Simulation summary

With SevenNet-0 (machine-learned potential), we obtain for SrNbAsS6 [P312] a lowest zone-centre optic mode frequency (negative when imaginary) of -66.36 cm-1.
Calculations on InMnF3 [R3m] with PBE (remark: doubtful: it includes the strain energy of another functional's geometry) yield a formation energy from the elements of -2.12 eV atom⁻¹.
Calculations on ordered PbTe0.75Se0.25 [R3m] with r2SCAN yield an elastic stiffness coefficient c33 of 46.67 GPa, an elastic stiffness coefficient c44 of 30.74 GPa, a ν (Hill average) of 0.256, a longitudinal acoustic velocity (polycrystalline average) of 2.844 km/s, a transverse sound velocity v_t of the polycrystalline aggregate of 1.628 km/s and a Θ_D (elastic) of 165.8 K.
Calculations on GaAlN2 [Cm] (+1% uniaxial strain along [010]) with LDA yield an electron effective mass m* of 0.26 m₀.